crystal	symmetry	case	functional	remark	result
Fe1 Ni1	Fd-3m, cubic	-	PBEsol	-	formation energy 0.0 eV/atom
ScVO3	R-3	(11-20) surface	r²SCAN	-	surface energy 1.5 J/m2
Ni9 Si2 Ti1	P4/mmm, tetragonal	(100)-oriented surface, spin polarization neglected	r²SCAN	-	surface energy 2.7 J/m2
Co8 Cu9 Se16	I-42m, tetragonal	-	r²SCAN	the magnetic order is undecided	largest atomic moment 2.28 μB; magnetisation 0.12 T; size of the spin polarisation at Fermi level 27 %; lead of parallel spins over the best other order -136 meV per magnetic atom
ScMnNi	Imma	-	r²SCAN	not an altermagnet	spin polarisation of a current along its best direction 0.00 %; largest altermagnetic splitting 0.00 eV; mean altermagnetic splitting 0.000 eV
Lu1 O6 Sc3	P21/m, monoclinic	-	r²SCAN	-	density 5.82 g/cm³; energy above competing phases 78 meV/atom; cohesive energy 7.13 eV/atom
S	P4/n	-	r²SCAN	-	electronic permittivity by r2SCAN 4.13
Fe4Co4PtGa	P4/mmm	-	r²SCAN	-	largest atomic moment 3.20 μB; magnetisation 0.00 T; size of the spin polarisation at Fermi level 0.00 %; lead of parallel spins over the best other order -4 meV per magnetic atom
CaMnO3 (calcium manganite)	Cmcm, orthorhombic	(130)-oriented surface	r²SCAN	-	ionization energy 4.4 eV
Al1 Cr1 O4 Zn1	Imma, orthorhombic	(013)-oriented surface	r2SCAN+U	may be polar	surface energy 2.0 J/m2
O5 Ru1 Sr2	P4/mcc, tetragonal	-	r²SCAN	-	formation energy -2.0 eV/atom
C1 Fe2 Ge1 La1	Cmcm, orthorhombic	-	r²SCAN	-	formation energy -0.3 eV/atom